DFT results

At the harmonic transition-state theory on rev-vdW-DF2 level, the conversion of adsorbed CH3NCH2 and adsorbed oxygen into adsorbed CH3NCH and adsorbed OH on Ru(0001) (remark: this method missed its lab check on barriers) shows a lg(kf/s⁻¹) at 200 °C, site-normalised, unit coverages of 0.9, a lg(kf/s⁻¹) at 300 °C, site-normalised, unit coverages of 3.1, a lg(kf/s⁻¹) at 400 °C, site-normalised, unit coverages of 4.6 and a common logarithm of the rate constant of the back reaction in s⁻¹ per site, at 300 °C and unit coverages of 4.2.

At the harmonic transition-state theory on rev-vdW-DF2 level, the reaction MoCpCl2* → MoCl2* + (Cp)* on Mo(110) (remark: this method missed its lab check on barriers; only an estimate, as no saddle converged) shows a lg(k_fwd/s⁻¹) at 200 °C of 4.1, a lg(k_fwd/s⁻¹) at 300 °C of 5.5, a lg(k_fwd/s⁻¹) at 400 °C of 6.5 and a common logarithm of the rate constant of the back reaction in s⁻¹ per site, at 300 °C and unit coverages of 1.2.